Crystal	Case	Method	Remark	Transition level above valence band of amorphous ZrO2 (+2/+1) [eV]
O vacancy near the amorphous ZrO2/amorphous Al2O3 interface	1.1 Å deep in the a-Al2O3 layer measured from interface 2, bonded to 2 Al and 1 Zr	HISS	one site in one model; a metastable level in HSE06; a lower structure may be missing; the same calculation in HSE06 missed its lab check	4.83